Relaxed structures from a DFT study of Co at the Σ3 (111)[1-10] symmetric tilt grain boundary (coherent twin) in fcc Rh

They can include metastable forms and reference structures, such as a clean host or a free molecule. Learned potentials proposed many of the starting structures, and made any amorphous part.

A bicrystal and its third vector (CoRh143, net moment 4.1 μB), relaxed in r2SCAN:
144
Lattice="8.0623 4.6548 0 -8.0623 4.6548 0 0 0 26.3098" pbc="T T T"
Rh -0.675 1.161 0
Rh 2.012 1.162 0
Rh -4.707 3.489 0
Rh -2.019 3.489 0
Rh 0.668 3.489 0
Rh 3.356 3.489 0
Rh 6.043 3.489 0
Rh -3.362 5.816 0
Rh -0.675 5.816 0
Rh 2.013 5.816 0
Rh 4.7 5.815 0
Rh 0.669 8.144 0
Rh 0.668 0.385 2.2
Rh -3.362 2.713 2.199
Rh -0.674 2.713 2.2
Rh 2.013 2.713 2.199
Rh -4.706 5.041 2.199
Rh -2.019 5.041 2.199
Rh 0.669 5.04 2.2
Rh 3.356 5.041 2.2
Rh 6.044 5.041 2.2
Rh -3.362 7.367 2.198
Rh -0.675 7.368 2.199
Rh 2.012 7.368 2.2
Rh -2.02 1.937 4.385
Rh 0.669 1.937 4.385
Rh -6.052 4.263 4.387
Rh -3.363 4.265 4.386
Rh -0.674 4.263 4.387
Rh 2.012 4.264 4.385
Rh 4.699 4.266 4.387
Rh 7.386 4.264 4.385
Rh -4.706 6.591 4.386
Rh -2.02 6.591 4.386
Rh 0.667 6.592 4.385
Rh 3.356 6.592 4.385
Rh -0.675 1.161 6.581
Rh -4.707 3.489 6.58
Rh -2.019 3.489 6.58
Rh 0.669 3.488 6.584
Rh 3.356 3.488 6.58
Rh 6.043 3.488 6.58
Rh -6.05 5.815 6.58
Rh -3.363 5.816 6.585
Rh -0.676 5.816 6.58
Rh 2.012 5.816 6.581
Rh 4.699 5.817 6.584
Rh 0.667 8.143 6.584
Rh 0.67 0.387 8.778
Rh -3.363 2.711 8.772
Rh -0.678 2.713 8.778
Rh 2.01 2.714 8.772
Rh -4.705 5.041 8.781
Rh -2.02 5.041 8.781
Rh 0.667 5.042 8.778
Rh 3.355 5.038 8.778
Rh 6.044 5.038 8.778
Rh -3.363 7.366 8.781
Rh -0.674 7.369 8.772
Rh 2.014 7.368 8.778
Rh -2.023 1.939 10.964
Rh 0.671 1.938 10.964
Rh -6.049 4.265 10.962
Rh -3.364 4.279 10.983
Rh -0.678 4.265 10.962
Rh 2.012 4.26 10.964
Rh 4.699 4.262 10.962
Rh -4.694 6.583 10.983
Rh -2.033 6.584 10.983
Rh 0.664 6.593 10.964
Rh 3.358 6.594 10.964
Rh -0.677 8.915 10.964
Rh -0.676 1.161 13.156
Rh -4.701 3.508 13.156
Rh -2.026 3.508 13.155
Rh 0.667 3.489 13.155
Rh 3.369 3.473 13.155
Rh -6.03 5.811 13.156
Co -3.363 5.816 13.155
Rh -0.696 5.811 13.156
Rh 2.012 5.816 13.156
Rh 4.699 5.815 13.155
Rh -2.033 8.128 13.156
Rh 0.669 8.144 13.156
Rh -2.022 1.939 15.347
Rh 0.672 1.938 15.347
Rh -6.049 4.265 15.349
Rh -3.363 4.28 15.327
Rh -0.677 4.265 15.349
Rh 2.013 4.26 15.347
Rh 4.699 4.262 15.349
Rh -4.693 6.584 15.327
Rh -2.033 6.584 15.327
Rh 0.665 6.593 15.347
Rh 3.359 6.594 15.347
Rh -0.676 8.915 15.347
Rh 0.669 0.387 17.533
Rh -3.363 2.71 17.538
Rh -0.678 2.712 17.533
Rh 2.01 2.713 17.538
Rh -4.706 5.04 17.53
Rh -2.021 5.041 17.53
Rh 0.667 5.042 17.533
Rh 3.354 5.038 17.533
Rh 6.044 5.038 17.533
Rh -3.363 7.365 17.53
Rh -0.674 7.368 17.539
Rh 2.014 7.367 17.533
Rh -0.675 1.161 19.729
Rh -4.707 3.489 19.73
Rh -2.019 3.489 19.73
Rh 0.669 3.488 19.726
Rh 3.356 3.488 19.73
Rh 6.043 3.488 19.73
Rh -6.05 5.816 19.73
Rh -3.363 5.816 19.726
Rh -0.676 5.815 19.73
Rh 2.012 5.816 19.729
Rh 4.699 5.817 19.726
Rh 0.667 8.143 19.726
Rh -2.019 1.938 21.925
Rh 0.67 1.937 21.925
Rh -6.051 4.264 21.923
Rh -3.362 4.265 21.924
Rh -0.673 4.264 21.923
Rh 2.013 4.264 21.925
Rh 4.7 4.266 21.923
Rh -4.705 6.592 21.924
Rh -2.019 6.592 21.924
Rh 0.668 6.592 21.925
Rh 3.357 6.593 21.925
Rh -0.675 8.919 21.925
Rh 0.668 0.385 24.11
Rh -3.363 2.713 24.111
Rh -0.675 2.713 24.11
Rh 2.012 2.713 24.111
Rh -4.706 5.041 24.111
Rh -2.02 5.041 24.111
Rh 0.669 5.04 24.11
Rh 3.356 5.041 24.11
Rh 6.043 5.041 24.11
Rh -3.363 7.367 24.111
Rh -0.676 7.368 24.111
Rh 2.012 7.368 24.11

A bicrystal and its third vector (CoRh59, net moment 3.5 μB), relaxed in r2SCAN:
60
Lattice="4.0312 2.3274 0 -5.3749 4.6548 0 0.0001 0.0004 26.294" pbc="T T T"
Rh -0.669 1.166 0
Rh 2.018 1.166 0
Rh -2.014 3.493 0
Rh 0.674 3.493 0
Rh -0.67 5.821 0
Rh 0.673 0.389 2.199
Rh -0.671 2.717 2.201
Rh 2.017 2.717 2.201
Rh -2.015 5.044 2.202
Rh 0.673 5.044 2.201
Rh -2.015 1.94 4.386
Rh 0.673 1.941 4.388
Rh 3.359 1.94 4.389
Rh -3.359 4.269 4.388
Rh -0.671 4.269 4.386
Rh -0.672 1.164 6.581
Rh 2.014 1.164 6.589
Rh -2.014 3.491 6.583
Rh 0.672 3.494 6.583
Rh -0.672 5.82 6.581
Rh 0.675 0.391 8.779
Rh -0.676 2.716 8.773
Rh 2.016 2.714 8.782
Rh -2.017 5.045 8.782
Rh 0.669 5.04 8.773
Rh -2.015 1.94 10.959
Rh 0.68 1.932 10.989
Rh 3.347 1.933 10.981
Rh -3.362 4.279 10.988
Rh -0.673 4.269 10.959
Rh -0.675 1.139 13.147
Co 2.009 1.163 13.148
Rh -2.012 3.499 13.147
Rh 0.678 3.493 13.147
Rh -0.695 5.832 13.148
Rh -2.015 1.94 15.336
Rh 0.68 1.933 15.306
Rh 3.347 1.934 15.314
Rh -3.362 4.28 15.306
Rh -0.673 4.269 15.336
Rh 0.675 0.391 17.516
Rh -0.676 2.716 17.522
Rh 2.016 2.715 17.513
Rh -2.017 5.045 17.513
Rh 0.669 5.04 17.522
Rh -0.672 1.165 19.714
Rh 2.014 1.164 19.706
Rh -2.014 3.491 19.711
Rh 0.672 3.494 19.711
Rh -0.673 5.82 19.714
Rh -2.015 1.941 21.909
Rh 0.673 1.941 21.906
Rh 3.359 1.941 21.906
Rh -3.359 4.269 21.906
Rh -0.671 4.269 21.908
Rh 0.673 0.39 24.096
Rh -0.67 2.718 24.094
Rh 2.017 2.717 24.094
Rh -2.015 5.045 24.093
Rh 0.674 5.045 24.094

A bicrystal and its third vector (CoRh35, net moment 3.6 μB), relaxed in r2SCAN:
36
Lattice="4.0312 2.3274 0 -4.0312 2.3274 0 -0.0001 0.0001 26.2589" pbc="T T T"
Rh -0.675 1.162 0.001
Rh 2.013 1.164 0.001
Rh 0.67 3.49 0.001
Rh 0.67 0.386 2.201
Rh -0.673 2.716 2.2
Rh 2.012 2.716 2.201
Rh -2.02 1.94 4.387
Rh 0.669 1.943 4.387
Rh 3.359 1.939 4.388
Rh -0.675 1.165 6.578
Rh 2.013 1.165 6.578
Rh 0.669 3.493 6.593
Rh 0.668 0.389 8.775
Rh -0.675 2.717 8.774
Rh 2.012 2.717 8.775
Rh -2.034 1.931 10.981
Rh 0.668 1.957 10.982
Rh -0.661 4.259 10.982
Rh -0.677 1.163 13.13
Rh 2.011 1.163 13.13
Co 0.667 3.49 13.13
Rh -2.034 1.932 15.279
Rh 0.668 1.957 15.278
Rh -0.661 4.259 15.278
Rh 0.669 0.389 17.485
Rh -0.674 2.717 17.486
Rh 2.013 2.717 17.485
Rh -0.674 1.165 19.682
Rh 2.013 1.165 19.683
Rh 0.67 3.493 19.667
Rh -2.02 1.94 21.873
Rh 0.669 1.943 21.873
Rh -0.672 4.267 21.873
Rh 0.669 0.387 24.059
Rh -0.673 2.716 24.06
Rh 2.012 2.716 24.059
